Simulation summary

Q: What does HSE give for As on Se's site in chalcopyrite CuBSe2 in I-42d?
A: The (0/-) charge transition level above the VBM is 0.61 eV and the (0/-) charge transition level below the CBM is 1.79 eV.

Task: estimate the r²SCAN result for CrNi₂Ir in I4̄m2.
Answer: modulus of the iridium nuclear quadrupole coupling e²Qq/h 14.4 MHz and Ir NQR frequency ν_NQR (highest line) 7.30 MHz